First-principles data

Compound, Symmetry, Case, Functional, Result
PbF2 (lead fluoride), "Fm-3m, cubic", "O incorporated on the F sublattice, site fraction 1/16", DFT (PBEsol), cell length a 5.868 Å; average distance from the impurity site to the 4 nearest atoms 2.463 Å; relative change in mean atomic volume -1.168 %
Ge2SiSn, "R3m, rhombohedral", "(11-20) facet, 8.3 Å thick hydrogen-passivated film", DFT (PBE), ionisation energy 4.58 eV